Calculated properties

Calculations on Zn-site vanadium in MgZnSe2 (magnesium zinc selenide) [P-4m2] (atomically ordered alloy) with DD-RSH-CAM yield a distance from the V atom to its nearest neighbour, Se (charge +1) of 2.44 Å, a displacement of the V atom from the lattice site (charge +1) of 0.00 Å, a distance from the V atom to its nearest neighbour, Se (charge 0) of 2.57 Å and a displacement of the V atom from the lattice site (charge 0) of 0.13 Å.